Si(111) with one Cl on every top Si atom after Cl→F exchange of 2.6 per nm² (1.15 nm² cell) was studied in r2SCAN+rVV10 (remark: from a provisional projection), where its mean F-Si ICOHP (added F bonded to 1 Si) equals -8.11 eV and its mean F-Si bond order ICOBI (added F bonded to 1 Si) equals 0.67. HfCl4 adsorbed on a full inhibitor layer of trimethoxy(phenyl)silane (bound by SiPh(OMe)3 + H* → SiC8H11O2* + CH4O; 2.5 per nm²), less one molecule per cell, on amorphous HfO2 surface with an OH density of 6.7 nm⁻² (1.19 nm² cell, gas at 10 Pa) was studied in transition-state theory on ωB97M-V//r2SCAN+rVV10 (remark: not checked against measurements; one patch of a glass that a learned potential made; the reference layer relaxed to a lower form; with estimated vibrations), where its log10 of the equilibrium fractional coverage by the intact molecule, ignoring reactions (250 °C) equals 0.0. Ti at the Rh(111)/TiN(111) coincidence interface with N-terminated TiN (one solute atom per 1.00 nm², matched at 16:13 surface cells, rotated by 13.9°, TiN strained by -0.4% and -0.4%) was studied in PBEsol (remark: the same calculation in r2SCAN missed its lab check; an idealized interface, with no sites tried inside the TiN), where its Rice-Wang change in the work of separation per solute atom (negative if embrittling) (solute on the Rh fracture surface) equals 1.16 eV. Within PBEsol on r2SCAN geometries, Si on Ti's site (0.4 Å outside the electrode's outer plane; nearest its centre are Si at 0.0 Å, O at 1.7 Å and N at 1.8 Å) in a stack of TiN(001)/m-HfO2(010)/TiN(001) (+3.7 O/nm²) (remark: atoms' shifts narrowly missed their lab check; one small model of the interface) is found to have an initial-state O 1s binding-energy shift caused by the defect (one atom 1.7 Å from the defect's centre) of 0.44 eV, an initial-state N 1s binding-energy shift caused by the defect (mean over 2 atoms 1.8 Å from the defect's centre, the lower in value of 2 sorts there) of -0.29 eV, an initial-state N 1s binding-energy shift caused by the defect (one atom 1.8 Å from the defect's centre, the higher in value of 2 sorts there) of -0.10 eV, an initial-state N 1s binding-energy shift caused by the defect (one atom 2.7 Å from the defect's centre) of -0.45 eV, an initial-state Ti 2p binding-energy shift caused by the defect (one atom 2.7 Å from the defect's centre) of -0.17 eV and an initial-state N 1s binding-energy shift caused by the defect (one atom 2.8 Å from the defect's centre) of -0.39 eV. Within r²SCAN, an O atom (neighbours Ga at 1.83 Å (which has 4 O), Ga at 1.83 Å (4 O), Zn at 2.07 Å (4 O); 2.55 Å from the defect) at an O vacancy (charge +1; the missing O was bonded to 2 Ga and 2 Zn; nearest metals Ga at 2.2 Å, Ga at 2.3 Å, Zn at 2.4 Å, Zn at 2.6 Å and Ga at 3.5 Å) in a-GaZnO (Ga:Zn = 2:1) (remark: not checked against measurements; a learned potential made the glass; this form is never the stable one in HSE06) is found to have an isotropic ¹⁷O hyperfine coupling of -37.4 MHz, a principal ¹⁷O hyperfine value (smallest in size) of -29.6 MHz, a principal ¹⁷O hyperfine value (middle in size) of -29.8 MHz and a principal ¹⁷O hyperfine value (largest in size) of -52.9 MHz. Within r2SCAN-D4//ωB97X-D3(BJ), gaseous ZrOBr2 (name: dibromooxozirconium) (remark: not checked against measurements) is found to have a vertical ionization energy of 10.24 eV, an adiabatic ionization energy of 9.90 eV, a vertical electron affinity of 2.02 eV, an adiabatic electron affinity of 2.21 eV and an anion vertical detachment energy of 2.29 eV. an isolated pair of neutral C and Ag atoms (lowest electronic state found, head-on collision, by centre-of-mass energy) was studied in scalar-relativistic Hartree-Fock (remark: not checked against measurements), where its distance of closest approach (at 1000 eV) equals 0.4131 Å and its distance of closest approach (at 3000 eV) equals 0.2657 Å. Mo(100) with one Mo atom 4.6 Å below the surface replaced by Ge was studied in RPBE on rescaled rev-vdW-DF2 geometries (remark: the same calculation in rev-vdW-DF2 missed its lab check on pure metals), where its substitution energy (Ge taken from solid Ge, Mo returned to solid Mo) equals 0.47 eV.